First-principles data

crystal, system, theory, remark, "Cl 2p3/2 BE shift (after adding the work function of the surface without adsorbates, reference: Cl attached to Mo in MoOCl4 vapor) [eV]"
"Ir(111)-(2×2)-O (θ = 1/4, fcc sites)", "Cl atom (in Cl3MoO; bonded to Mo; one of 2 alike) of reacted MoOCl4 (split into Cl3MoO (on Ir and O) and Cl (on Ir)), areal coverage of 0.98 per square nanometer", RPBE ΔSCF on r2SCAN+rVV10 geometries, not checked against measurements; other products may be lower, -2.32